Simulation summary

We ran DFT (PBEsol) on cubic Pb2CuTeO6 (Fm-3m, No. 225) and found that its calculated bandgap energy is 0.00 eV.
We ran DFT (LDA) on SnHfO4 (Cmmm) (on the lattice of SnGeO4) and found that its calculated bandgap energy is 3.33 eV.
We ran HSE06@PBE on Ge3HfF10 (Pmmm) and found that its calculated bandgap energy is 4.28 eV.
We ran GLLB-SC on monoclinic InGa2N3 (Cm, No. 8) ((100) in-plane biaxial strain of +2%) and found that its calculated bandgap energy is 1.18 eV.
When SnPbSi2Ge4 (I-4) (-1% biaxial strain in the (001) plane) is calculated with DFT (LDA), the calculated bandgap energy is 0.17 eV.
We ran DFT (PBEsol) on Cs2Nb2I3Br3 (Amm2) (-0.5% biaxial strain in the (001) plane) and found that its calculated bandgap energy is 0.69 eV.
When monoclinic Ce3SnO8 (C2/m, No. 12) is calculated with DFT (PBEsol), the calculated bandgap energy is 1.75 eV.
When TaNbO5 (P2/m) is calculated with DFT (PBEsol), the calculated bandgap energy is 2.66 eV.
When α-cesium lead iodide (Pm-3m, No. 221) is calculated with HSE06@PBE, the calculated bandgap energy is 1.96 eV.
We ran DFT (PBEsol) on trigonal GeMo3C3Sn (P3m1, No. 156) and found that its calculated bandgap energy is 0.00 eV.
We ran DFT (r2SCAN) on orthorhombic titanium orthosilicate (TiSiO4) (Pnc2, No. 30) ((001) in-plane biaxial strain of -3%) and found that its calculated bandgap energy is 2.99 eV.
When wurtzite magnesium telluride is calculated with GW (G0W0 from PBE), the calculated bandgap energy is 3.61 eV. As measured, it has a band gap of 3.49 eV (β, wurtzite, direct).